Simulation summary

Formula; System; Functional; Remark; Result
ZnO (wurtzite), Be content 4.17% of cation sites; cell and ions relaxed to zero stress, single Zn₄₆Be₂O₄₈ SQS cell; PBEsol; the same calculation in HSE06 missed its lab check; calculated band-gap energy (counting any defect levels) 0.8 eV
CH₃C(C)CHC(C)CH₃ adsorbate on Ru(0001); -; optB88-vdW//rev-vdW-DF2; the same calculation in rev-vdW-DF2 missed its lab check; ΔEf [CH₄(g)/H₂(g) reference] 4.79 eV
gas-phase reaction GaMe3 → GaMe2 + Me; -; PBE0-D3(BJ); -; "reactant Ga-C distance to the leaving group 1.965 Å; total Mayer-Wiberg bond order to the leaving ligand 0.87; k_rel (relaxed force constant) of the bond undergoing dissociation 226 N/m; atoms-in-molecules (AIM) charge on the leaving ligand in the reactant -0.44 e; unrelaxed electronic dissociation energy 359 kJ mol⁻¹"
clean (0001) facet of Co; inhibitor layer of bis(dimethylamino)dimethylsilane (bound by SiMe2(NMe2)2 → SiC6H17N2* + ½ H2), surface cell area 1.47 nm²; RPBE//r²SCAN+rVV10; "r2SCAN+rVV10 missed its lab check on layers' densities and losses; another form might fill its gaps"; "reaction energy per added molecule from 0 to 0.7 per nm² 1.48 eV; reaction energy per added molecule from 0.7 to 1.4 per nm² 2.08 eV"